Calculated properties

Crystal, Space group, Case, Method, Remark, Result
orthorhombic GaAl2N3, Cmc21, -, a search for surface states (r2SCAN), -, calculated total extent of surface states into the band gap 0.74 eV; calculated extent of occupied surface states into the band gap 0.12 eV; calculated band gap narrowing due to unoccupied surface states 0.62 eV
Ti2SnO6, P42/mnm, -, a search for surface states (r2SCAN), -, calculated total extent of surface states into the band gap 0.06 eV; calculated extent of occupied surface states into the band gap 0.00 eV; calculated band gap narrowing due to unoccupied surface states 0.06 eV
orthorhombic BaLaCuTe3, Pnma, face: (0 0 1), a search for surface states (r2SCAN+rVV10), -, calculated total extent of surface states into the band gap 0.15 eV; calculated extent of occupied surface states into the band gap 0.13 eV; calculated band gap narrowing due to unoccupied surface states 0.02 eV
BaSbTe3, P212121, -, a search for surface states (r2SCAN+rVV10), "may differ on a face or cut of like energy; a narrow gap among heavy atoms, without spin-orbit coupling", calculated total extent of surface states into the band gap 0.48 eV
AgCu3Al4Te8, P1, face: (1 0 2), a search for surface states (r2SCAN+rVV10), may differ on a face or cut of like energy, calculated total extent of surface states into the band gap 0.43 eV; calculated extent of occupied surface states into the band gap 0.00 eV; calculated band gap narrowing due to unoccupied surface states 0.43 eV
BeAl2SiN4, Pc, -, a search for surface states (r2SCAN), -, calculated total extent of surface states into the band gap 2.24 eV; calculated extent of occupied surface states into the band gap 0.47 eV; calculated band gap narrowing due to unoccupied surface states 1.77 eV
4H-germanium, -, -, a search for surface states (r2SCAN), may differ on a face or cut of like energy, calculated total extent of surface states into the band gap 0.25 eV
monoclinic silver antimony sulfide, C2/c, face: (0 0 1), a search for surface states (r2SCAN+rVV10), -, calculated total extent of surface states into the band gap 0.19 eV; calculated extent of occupied surface states into the band gap 0.07 eV; calculated band gap narrowing due to unoccupied surface states 0.13 eV
monoclinic TiW2O8, C2/c, "face: (1 1 0), atoms: as cut", a search for surface states (r2SCAN), -, calculated total extent of surface states into the band gap 1.09 eV; calculated extent of occupied surface states into the band gap 0.99 eV; calculated band gap narrowing due to unoccupied surface states 0.10 eV
monoclinic AgIn2SbTe2, Cm, -, a search for surface states (r2SCAN), "may differ on a face or cut of like energy; a narrow gap among heavy atoms, without spin-orbit coupling", calculated total extent of surface states into the band gap 0.00 eV; calculated extent of occupied surface states into the band gap 0.00 eV; calculated band gap narrowing due to unoccupied surface states 0.00 eV
MgZnO2, Pna21, face: (1 2 0), a search for surface states (r2SCAN), -, calculated total extent of surface states into the band gap 0.41 eV; calculated extent of occupied surface states into the band gap 0.41 eV; calculated band gap narrowing due to unoccupied surface states 0.00 eV
orthorhombic ZnGa2GeN4, Pmn21, -, a search for surface states (r2SCAN), may differ on a face or cut of like energy, calculated total extent of surface states into the band gap 0.13 eV; calculated extent of occupied surface states into the band gap 0.10 eV; calculated band gap narrowing due to unoccupied surface states 0.03 eV